Simulation summary

a-Ta2O5 deposited on Ge7Sn
functional: DFT (r2SCAN)
remark: a learned potential made the glass; this method failed its lab check
insulator density: 6.855 g/cc
optical dielectric constant of the insulator: 3.909

a-Y2Zn2O5 deposited on GaN
functional: DFT (r2SCAN)
remark: a learned potential made the glass
insulator density: 5.144 g/cc
optical dielectric constant of the insulator: 3.824

a-PrScO3 deposited on GaN
functional: DFT (r2SCAN)
remark: a learned potential made the glass
insulator density: 5.162 g/cc
optical dielectric constant of the insulator: 4.100

a-Al0.6Ti0.4O1.7 deposited on InGaAs2
functional: DFT (r2SCAN)
remark: a learned potential made the glass; this method failed its lab check
insulator density: 3.096 g/cc
optical dielectric constant of the insulator: 3.406